r2SCAN predicts that Mg3Rh3Zn2B (P-62m, No. 189) has a shear elastic modulus of 67.1 GPa, a Young's modulus E of 172 GPa, a Poisson's ratio σ of 0.28, a mass density of 7.06 g/cc, a bulk modulus of 132 GPa and a universal elastic anisotropy (AU) of 0.18.

r2SCAN gives Sr11Mg2Si10 (C2/m, No. 12) an elastic modulus c46 of 3.2 GPa.

r2SCAN predicts that Ti4AgBi (Cmmm) has an elastic modulus c11 of 174 GPa, an elastic modulus c12 of 74.2 GPa, an elastic modulus c13 of 54.1 GPa, an elastic modulus c22 of 125 GPa, an elastic modulus c23 of 100 GPa and an elastic modulus c33 of 195 GPa.

r2SCAN predicts that HfTiNbPd (P4mm, No. 99) has a CIELAB lightness L* of 82, a color coordinate a* of -1, a b* of 9 and a CIELAB chroma C* of 9.